Calculated properties

We ran r2SCAN meta-GGA on TaNb3PN3 (space group Cm) and found that its electronic DOS in a window of about ±0.2 eV centered on the Fermi energy is 0.045 states/eV per atom.

We ran HSE06 hybrid DFT on Ge2SnTe2S2 (space group Cm) and found that its calculated energy band gap is 0.00 eV.

When ordered Si1.5Ge0.5C (space group I-4m2) (+3% isotropic strain within the (100) plane) is calculated with r2SCAN meta-GGA, the volume is 13.5 Å³/atom.

When ordered Ba0.5Sr0.5O2 (space group Cmmm) is calculated with RPA@r2SCAN (remark: doubtful: the cell and its end members may not have kept one structure), the formation energy referenced to the I4/mmm phases of BaO2 and SrO2 is 35.58 meV atom⁻¹.

When MgGa5O8 (space group F-43m) is calculated with GGA-PBEsol, the formation enthalpy is -1.96 eV per atom.

We ran HSE06 hybrid DFT on wurtzite-kesterite silver zinc tin sulfide and found that its volume is 23.4 Å³/atom.

When ScIr2Ga2 (space group I4/mmm) is calculated with r2SCAN meta-GGA, the softest optical mode frequency at q = 0 (negative if unstable) is 53.03 1/cm.

We ran HSE06 hybrid DFT on Ir2ZnGe (space group P4/mmm) and found that its calculated energy band gap is 0.00 eV.

When Cu3AlNi2 (space group P3m1) is calculated with r2SCAN meta-GGA (remark: without LO-TO splitting), the highest-frequency Γ mode without LO–TO splitting is 360 1/cm.

We ran r2SCAN+rVV10 on HfTe2 (hafnium ditelluride) (space group P63mc) (-2% isotropic strain within the (0001) plane) and found that its electronic DOS in a window of about ±0.2 eV centered on the Fermi energy is 0.255 states/eV per atom, its E(ε) − E(0) is 7.798 meV atom⁻¹ and its average of the two in-plane principal stresses (tension taken as positive) is -2.031 GPa.

When A15 V3Ir (+2.4% isotropic strain within the (111) plane) is calculated with HSE06 hybrid DFT, the calculated energy band gap is 0.00 eV. Measurements on unstrained V3Ir (A15, Pm-3n) find a band gap of 0 eV (a metal, no gap).

We ran GGA-PBEsol on ordered In0.5Al0.5P (space group P3m1) (-2.25% uniaxial strain parallel to [0001]) and found that its volume is 22.5 Å³/atom.

We ran PBEsol+SOC on NiGaO3 (space group P63/mmc) and found that its magnetization M is 0.20 μB/atom.

When delafossite silver aluminate (space group R-3m) is calculated with GGA-PBEsol, the Hill shear modulus is 65.29 GPa, the VRH Young's modulus is 173.8 GPa, the elastic constant C11 is 303.8 GPa, the elastic constant C12 is 85.94 GPa and the elastic constant C13 is 73.51 GPa.

We ran PET-OMAD-S (machine-learned potential) on Li3Lu2ScPt3Sn3 (space group Imm2) and found that its softest optical mode frequency at q = 0 (negative if unstable) is 49.28 1/cm.

We ran optB88-vdW on Pd4Au (space group Fmmm) and found that its electronic DOS in a window of about ±0.4 eV centered on the Fermi energy is 1.446 states/eV per atom.

We ran HSE06 hybrid DFT on LiAg2SbS4 (space group I-4) and found that its volume is 23.6 Å³/atom.

We ran GGA-PBEsol on BaMg2O3 (space group Immm) (-2.25% isotropic strain within the (010) plane) and found that its lattice parameter a is 3.489 Å, its unit cell dimension b is 4.253 Å, its length of lattice vector c is 10.37 Å, its calculated density is 5.052 g/cm3, its average nearest-neighbor distance is 2.116 Å and its shortest bond length from Mg to its first coordination sphere is 1.972 Å.

When Ti2TaGe3 (space group P2/m) is calculated with HSE12+SOC, the electronic DOS in a window of about ±0.2 eV centered on the Fermi energy is 0.527 states/eV per atom.

We ran HSE06 hybrid DFT on Rb2CsKAg4S4 (space group C2/m) and found that its calculated density is 4.499 g/cm3, its average nearest-neighbor distance is 2.856 Å, its lattice parameter a is 21.22 Å, its unit cell dimension b is 4.393 Å, its length of lattice vector c is 7.642 Å and its ∠(a, c) of the conventional cell is 110.8 degrees.

We ran rVV10 on Hf2TiTe6 (space group P-3m1) (+2% biaxial strain in the (0001) plane) and found that its volume is 31.0 Å³/atom.

We ran PET-OMAD-S (machine-learned potential) on Ag2LiSbTe4 (space group I-42m) and found that its elastic constant C44 is 18.19 GPa, its Poisson's ratio (Hill) is 0.337, its longitudinal sound speed in the polycrystalline material is 3.095 km s⁻¹, its aggregate shear-wave velocity V_S is 1.534 km s⁻¹ and its θ_D from elastic constants is 161.4 K.

We ran r2SCAN meta-GGA on ordered Sn0.2Ge0.8 (space group R3m) (-1.6% uniaxial strain parallel to [0001]) and found that its lattice parameter a is 4.160 Å, its length of lattice vector c is 50.02 Å, its calculated density is 5.440 g/cm3, its average nearest-neighbor distance is 2.490 Å, its shortest bond length from Sn to its first coordination sphere is 2.579 Å and its first-shell Sn bond distance (max.) is 2.628 Å.

We ran HSE06 hybrid DFT on Li6AsBi (space group P-6m2) and found that its formation enthalpy is -0.69 eV per atom.

When ordered CdS0.6Te0.4 (space group I-4m2) (-1.5% uniaxial strain parallel to [001]) is calculated with HSE06 hybrid DFT, the calculated direct gap E_g,dir is 1.377 eV, the E(ε) − E(0) is 0.500 meV atom⁻¹ and the uniaxial tensile stress (negative in compression) is -0.358 GPa.

We ran LDA (VWN) on Ti4N (space group Pm-3m) (in the unit cell of Zr4N) and found that its electronic DOS in a window of about ±0.2 eV centered on the Fermi energy is 1.458 states/eV per atom and its largest local spin magnetic moment μ_spin is 0.000 μB.

We ran r2SCAN meta-GGA on SrPbCl4 (space group R-3m) (superlattice, 1/1 stacking) (remark: doubtful) and found that its hole eff. mass (directional harmonic avg.) is 1.115 mₑ.

When MgAl4 (space group I4/m) is calculated with GGA-PBEsol, the electronic DOS in a window of about ±0.2 eV centered on the Fermi energy is 0.428 states/eV per atom, the Drude ħω_p (rms average over x, y and z) is 10.07 eV, the intraband plasma energy for polarisation parallel to the basal plane is 9.877 eV, the intraband plasma frequency ω_p (E ∥ c) is 10.45 eV, the ⟨ρλ⟩ (orientational average) is 6.485 10⁻¹⁶ Ω m² and the ρλ perpendicular to the c-axis is 6.692 10⁻¹⁶ Ω m².

We ran GGA-PBEsol on CdHgMn2Te4 (space group P3m1) (remark: not the ground state) and found that its calculated energy band gap is 0.00 eV.

We ran r2SCAN meta-GGA on CdGe2ZnO4 (space group Pm) (remark: doubtful) and found that its hole eff. mass (directional harmonic avg.) is 1.275 mₑ.

We ran r2SCAN meta-GGA on RbCO3 (space group R-3c) (-3.6% (11-20) biaxial strain, out-of-plane dimension fixed) and found that its E(ε) − E(0) is 6.025 meV atom⁻¹ and its average of the two in-plane principal stresses (tension taken as positive) is -1.490 GPa.

When AgCuAl (space group Cc) is calculated with GGA-PBEsol, the electron-phonon resistivity at 300 K is 6.4 uOhm cm.